Calculated properties

## trigonal NaLiCu4Sn2 in P-3m1, trigonal
r2SCAN+rVV10 results
calculated density: 5.89 g/cm³
decomposition energy ΔEd (compound minus competing phases): 113 meV per atom
E_coh per atom: 3.34 eV/atom
total DOS at the Fermi energy: 0.30 per eV per atom

## cubic Ni3GaN(100) surface in Pm-3m, cubic
RPBE results
RPBE ΔE_ads(*O): 0.25 eV
ΔE_CO* (RPBE): -1.31 eV
E_ads(O) − E_ads(CO) (RPBE): 1.56 eV

## tetragonal Rb3Zr8W44Bi8(001) surface in P4/mmm, tetragonal
r2SCAN+rVV10 results
electron work function: 2.35 eV

## monoclinic AuTi4GeN3 in P2/m, monoclinic
a learned potential, on a structure that the potential relaxed and DFT didn't results
volume of the MLFF-optimized structure without DFT optimization: 11.86 Å³/atom
E_f (MLIP energy and geometry, not DFT-relaxed): -1.284 eV/atom
energy relative to competing phases from a machine-learning potential, on a geometry optimized with the potential but not with DFT: 63 meV per atom

## CsTa6C3Se6 in P-31m
DFT-r2SCAN results
net magnetic moment μ: 0.00 Bohr magnetons per atom

## monoclinic Ag2HfO3 in C2/m, monoclinic
DFT-r2SCAN results
G: 25 GPa
Young modulus: 69 GPa

## hexagonal Ge2Nb9S6 in P-62m, hexagonal
DFT-r2SCAN results
calculated E_gap: 0.00 eV

## tetragonal MnGaSbO6 in P42nm, tetragonal
r2SCAN+U results
E_f: -1.88 eV/atom

## orthorhombic Ba4SrH4(CN2)3 in Pba2, orthorhombic
DFT-r2SCAN results
E_f: -0.82 eV/atom

## tetragonal ZrW3Zn in P4mm, tetragonal
DFT-r2SCAN results
E_f: -0.07 eV/atom

## rhombohedral LiNO3 in R-3, rhombohedral
r2SCAN+rVV10 results
volume per atom: 10.7 Å³/atom

## monoclinic KVO2(OH)2 in P21, monoclinic
DFT-r2SCAN results
calculated density: 2.39 g/cm³
decomposition energy ΔEd (compound minus competing phases): 39 meV per atom
E_coh per atom: 4.64 eV/atom

## delta-TaNi3
DFT-r2SCAN results
G: 90 GPa
Young modulus: 241 GPa

## Ba2Sn3O8 in C2/m
DFT-r2SCAN results
calculated density: 5.97 g/cm³
decomposition energy ΔEd (compound minus competing phases): 44 meV per atom
E_coh per atom: 5.06 eV/atom

## cubic La4NiAu3Pb4 in P-43m, cubic
DFT-r2SCAN results
net magnetic moment μ: 0.00 Bohr magnetons per atom

## tetragonal Ga4Al5Sb9 in I-4m2, tetragonal
r2SCAN+rVV10 results
E_f: -0.22 eV/atom

## anti-Ruddlesden–Popper Ba4As2O in I4/mmm, tetragonal
HSEsol results
E_f: -1.69 eV/atom

## orthorhombic Al2(B3O7)(OH) in Pnma, orthorhombic
DFT-r2SCAN results
calculated density: 2.04 g/cm³
decomposition energy ΔEd (compound minus competing phases): 1 meV per atom
E_coh per atom: 6.32 eV/atom

## monoclinic KNaAl2Te2Se2 in C2/c, monoclinic, against: water
G0W0@r2SCAN results
calculated Eg^G₀W₀: 3.74 eV

## monoclinic CdAl2Te4 in Pc, monoclinic
r2SCAN+rVV10 results
calculated density: 4.98 g/cm³
E_coh per atom: 3.24 eV/atom
expt.: CdAl2Te4 (defect chalcopyrite, I-4): density 5.1 g/cm³ (structure assignment uncertain)

## Ti2Fe3Sn in P-3m1
DFT-r2SCAN results
volume per atom: 14.5 Å³/atom

## orthorhombic CuSbTe in Pnma, orthorhombic
DFT-r2SCAN results
calculated E_gap: 0.00 eV

## orthorhombic Ba2BiNbO6 in Cmc21, orthorhombic
DFT-r2SCAN results
E_f: -2.65 eV/atom

## orthorhombic Ta3AlC(130) surface in Cmcm, orthorhombic
DFT-r2SCAN results
E_surf: 2.33 J m⁻²

## rhombohedral Ba3P2Te6 in R-3c, rhombohedral
DFT-r2SCAN results
net magnetic moment μ: 0.00 Bohr magnetons per atom

## Chevrel-phase PrMo6Se8
DFT-r2SCAN results
remark: 4f levels left out
calculated E_gap: 0.00 eV
expt.: band gap 0 eV (Chevrel, a metal, no gap)

## cubic ScCoRhGa in F-43m, cubic
DFT-r2SCAN results
G: 74 GPa
Young modulus: 189 GPa

## tetragonal KSrAuTe in P4/mmm, tetragonal
r2SCAN+rVV10 results
net magnetic moment μ: 0.00 Bohr magnetons per atom

## triclinic Bi3VO7 in P-1, triclinic
DFT-r2SCAN results
G: 27 GPa
Young modulus: 64 GPa

## trigonal In2Se3 in P31m, trigonal, no spin
r2SCAN+rVV10 results
calculated density: 5.76 g/cm³
E_coh per atom: 3.31 eV/atom
expt.: In2Se3 (hexagonal): density 5.8 g/cm³ (298 K); In2Se3 (phase not stated): cohesive energy 3.05 eV per atom (heats of formation)

## tetragonal CdZnF4 in I41/a, tetragonal
DFT-r2SCAN results
volume per atom: 12.4 Å³/atom

## triclinic SnGe3(SeO3)8 in P-1, triclinic
r2SCAN+rVV10 results
calculated density: 4.37 g/cm³
decomposition energy ΔEd (compound minus competing phases): 6 meV per atom
E_coh per atom: 4.11 eV/atom